Calculated properties

r2SCAN molecular dynamics predicts that one impact of a neutral 25 eV Kr atom on GaN(0001) at an Cl coverage of 3/4 relative to the outermost Ga atoms (normal incidence, impact parameter 1.42 Å to Cl (1.8 Å above the top) and 0.16 Å to Ga (0.1 Å below the top), slab at 0 K) (remark: not checked against measurements; one trajectory, not a mean) has a kinetic energy of the reflected Kr of 3.71 eV, a share of its energy that the reflected Kr keeps of 14.9 %, an exit angle of the reflected Kr (from the normal) of 9 degrees and a scattering angle of the reflected Kr (from its incident direction) of 171 degrees.